Calculations on the (210) face of MnSi2O6 (P4_2/mnm, tetragonal) with r2SCAN+U (remark: may be polar) yield a γ_surf of 1.43 J/m².

With r²SCAN, we obtain for the (101) face of CdAg2SiO4 (I-4, tetragonal) a γ_surf of 0.55 J/m².

With r2SCAN+rVV10, we obtain for the (110) face of copper gallium telluride Cu3GaTe4 (I-42m, tetragonal) a γ_surf of 0.56 J/m².

With r²SCAN, we obtain for the (110) face of Cr3Si-type PtMo3 a γ_surf of 3.01 J/m².

With r2SCAN+rVV10, we obtain for the (20-1) face of Mn-Ir compound MnIr2 (Cm, monoclinic) a γ_surf of 2.58 J/m².

Calculations on the (023) surface of Na2PtSe2 (Cmc21) with r2SCAN+rVV10 (remark: may be polar) yield a γ_surf of 0.70 J/m².

Calculations on the (301) face of orthorhombic perovskite RhTmO3 with r2SCAN+rVV10 (remark: may be polar) yield a γ_surf of 2.36 J/m².

Calculations on the (001) face of lanthanum indium oxide La4In2O (I4/mmm, tetragonal) with GGA-PBEsol yield a γ_surf of 0.61 J/m².

Calculations on the (100) face of Al2TeS2 (I4_1md, tetragonal) with r²SCAN yield a γ_surf of 0.59 J/m².

With r²SCAN, we obtain for the (11-20) face of Nb5Ge3C (P6_3/mcm, hexagonal) a γ_surf of 2.10 J/m².

Calculations on the (103) surface of Ti2Ni3P3 (Pnma) (no spin) with r²SCAN yield a γ_surf of 1.64 J/m².

With r²SCAN, we obtain for the (210) face of sodium calcium bromide Na6CaBr8 (Fm-3m, cubic) a γ_surf of 0.27 J/m².

With GGA-PBEsol, we obtain for the (100) face of Ba-Cu-Sn compound BaCuSn2 (Cmcm, orthorhombic) a γ_surf of 0.74 J/m².

With r²SCAN, we obtain for the (11-20) surface of Zr5CoSb3 (P63/mcm) a γ_surf of 1.34 J/m².

Calculations on the (001) face of Cu2CaSiSe4 (I-42m, tetragonal) with r²SCAN (remark: may be polar) yield a γ_surf of 0.88 J/m².

Calculations on the (100) surface of VReBe4 (F-43m) with r²SCAN yield a γ_surf of 3.77 J/m².

With r²SCAN, we obtain for the (011) face of zirconium nickel carbide Zr3NiC (Cmcm, orthorhombic) (nonmagnetic calculation) a γ_surf of 1.88 J/m².

With r2SCAN+rVV10, we obtain for the (011) surface of BaCdO2 (Pnma) a γ_surf of 1.06 J/m².

Calculations on the (21-31) face of yttrium vanadium oxide Y3VO6 (R-3, rhombohedral) with r²SCAN yield a γ_surf of 1.28 J/m².

With r²SCAN, we obtain for the (11-20) face of Nb-V-Co compound Nb2VCo3 (P6_3/mmc, hexagonal) a γ_surf of 2.85 J/m².

With r²SCAN, we obtain for the (105) face of scandium zirconium nitride ScZr2N2 (Immm, orthorhombic) a γ_surf of 1.67 J/m².

Calculations on the (22-1) face of Li-Mg-Ag compound Li3Mg8Ag (C2/m, monoclinic) with r²SCAN yield a γ_surf of 0.83 J/m².

Calculations on the (107) surface of Ti4Ir3 (I4/mmm) with r²SCAN yield a γ_surf of 1.82 J/m².

Calculations on the (100) face of calcium bismuth oxide CaBi4O9 (P2/c, monoclinic) with r2SCAN+rVV10 yield a γ_surf of 0.77 J/m².

Calculations on the (011) face of Y-Ni-Zn compound Y3Ni4Zn2 (Amm2, orthorhombic) (nonmagnetic calculation) with r2SCAN+rVV10 yield a γ_surf of 1.64 J/m².

Calculations on the (-111) surface of Na6GaNb3Si6O24 (P1) with r²SCAN yield a γ_surf of 0.95 J/m².

Calculations on the (10-1) face of zinc indium telluride Zn5In2Te8 (C2, monoclinic) with r2SCAN+rVV10 yield a γ_surf of 0.48 J/m².

Calculations on the (0001) face of TlBiSe2 (thallium bismuth selenide) (R-3m, rhombohedral) with r2SCAN+rVV10 yield a γ_surf of 0.34 J/m².

Calculations on the (100) face of Sb3O4F (P2/c, monoclinic) (a different cut) with r²SCAN (remark: may be polar) yield a γ_surf of 0.96 J/m².

Calculations on the (110) face of full-Heusler InNi2Sc (nonmagnetic calculation) with r²SCAN yield a γ_surf of 1.44 J/m².

With r²SCAN, we obtain for the (221) face of lutetium molybdenum oxide Lu2MoO6 (C2/c, monoclinic) a γ_surf of 0.95 J/m².

With r2SCAN+rVV10, we obtain for the (114) face of beryllium cadmium tin arsenide BeCdSn2As4 (I-42m, tetragonal) (remark: may be polar) a γ_surf of 0.86 J/m².